r²SCAN+rVV10 gives one Mg adatom on free-standing monolayer 1T-PtSe₂ with one Pt vacancy (where it lands from above) a q_Bader(Mg) of 1.35 e and a nearest-neighbour Mg–Se distance of 2.56 Å.

DFT-r2SCAN gives Mg on Pt's site in PtAl2 (Fm-3m) a Mg Bader charge of 1.29 e, a magnetic moment on the Mg atom of 0 μB, a defect relaxation volume of 12.2 Å3 and a shortest Mg-Al interatomic distance of 2.77 Å.

DFT-r2SCAN gives an extra Mg atom in amorphous HfO2 (charge +2, mean over cells) (remark: a learned potential made the glass) a Mg Bader charge, initial configuration of migration of 1.75 e, a total spin magnetic moment at the initial NEB endpoint of 0.0 μB, a shortest interatomic distance to Mg in the initial state of migration of 1.95 Å and a distortion energy of the amorphous matrix in the initial state of migration of 1.99 eV.

DFT-r2SCAN predicts that Mg migration by the vacancy mechanism in RuTi (Pm-3m) (on Ru's site, paired with a vacancy of Ru) has a q_Bader(Mg) at the transition state of 1.48 e, a Mg magnetic moment at the saddle point of 0 μB, a relaxation volume at the saddle point of 6.6 Å3, a shortest Mg–Ti separation in the transition-state geometry of 2.70 Å and a shortest Mg–Ru separation in the transition-state geometry of 2.98 Å.

DFT-r2SCAN gives a magnesium–titanium defect pair (MgSi–TiSi) in 4H-silicon carbide (P6₃mc, #186) (4H polytype, charge -2, on the Si site with 4 C at 1.88 to 1.89 Å, atom: Mg with 4 C at 2.08 to 2.09 Å, part of the defect) a ground-state Bader charge of Mg of 1.56 e.

DFT-r2SCAN predicts that magnesium diffusion via vacancies in Al1 Sc1 (Pm3̄m, #221) (on Al's site, paired with a vacancy of Al) has a QTAIM charge of Mg in the ground-state configuration of 1.34 e, a m_Mg, lowest-energy state of 0 μB, a relaxation volume in the lowest-energy state of 3.2 Å3, a minimum Mg-Sc distance in the ground state of 2.94 Å and a minimum Mg-Al distance in the ground state of 3.29 Å.

DFT-r2SCAN gives a magnesium–sulfur defect pair (MgB–SN) in cubic boron nitride (charge 0, atom: Mg with 6 N at 1.79 to 2.44 Å, 1 S at 2.16 Å and 3 B at 2.16 Å, part of the defect) a ground-state Bader charge of Mg of 1.55 e.

DFT-r2SCAN predicts that Mg on Ga's site next to Sn on Ga's site in wurtzite GaN (P63mc) (charge 0, atom: Mg with 4 N at 2.01 to 2.06 Å, part of the defect) has a ground-state Bader charge of Mg of 1.62 e.

DFT-r2SCAN predicts that a magnesium–oxygen defect pair (MgGa–OP) in zinc blende gallium phosphide (charge -2, atom: Mg with 1 O at 1.98 Å, 3 P at 2.58 to 2.63 Å and 1 Ga at 2.88 Å, part of the defect) has a ground-state Bader charge of Mg of 1.59 e.

DFT-r2SCAN predicts that a gallium–vacancy defect pair (GaMg–VO) in B1 magnesium oxide (charge -1, atom: Mg with 5 O at 2.10 to 2.14 Å, 2.1 Å from the defect) (remark: leaves out electrons in basins with no nucleus) has a ground-state Bader charge of Mg of 1.60 e and a shift in the QTAIM atomic charge of Mg from its value in the defect-free crystal of -0.07 e.